At the HSE06 level, dolomite-type CaSn(BO₃)₂ shows a theoretical Eg (direct) of 6.31 eV.
According to r2SCAN, NaNdO2 (space group I41/amd) (remark: 4f levels left out) has a theoretical band gap of 4.04 eV.